Computed values

N2 on the clean Ti-terminated TiN(111) surface, coverage 1.08 per nm², intact by RPBE (remark: the slab's magnetism is unchecked) → d_min(N_ads-Ti_surf) 2.04 Å